First-principles data

| Crystal | Space group | System | Theory | Result |
|---|---|---|---|---|
| Al4W3 | I4/mmm, #139 | constrained to the W3Si4 lattice | SevenNet-0 (machine-learned potential) | lowest Γ-point phonon frequency excluding acoustic modes (imaginary reported as negative) 57.12 1/cm |
| Co2WAl | P4/mmm | - | LDA | elastic Debye temperature θD 522.1 K |